DFT results

At the DFT-HSE06 level, an O vacancy plus added NH near the interface between amorphous Al2O3 and the amorphous InGaZnO4 beneath it (within non-crystalline InGaZnO4, 1.5 Å from interface no. 1) (remark: one site in one model; shallow levels aren't counted; the passivant doesn't stay bonded at the defect; includes a wider rearrangement of the stack; a more oxidized form may be more stable) shows a stable defect charge at EF − EV = 0, with EV that of a-InGaZnO4 of 6 e.
According to HISS, interstitial Cu near the a-SiO2/a-InGaZnO4 interface (amorphous InGaZnO4 layer, 0.2 Å away from interface 2, bonded to 4 oxygen atom(s) when the charge is +3 and 2 when it is +1) (remark: one site in one model; shallow levels aren't counted) has a stable defect charge at EF − EV = 0, with EV that of a-InGaZnO4 of 2 e and a charge state of lowest formation energy at the conduction band minimum of amorphous InGaZnO4 of 1 e.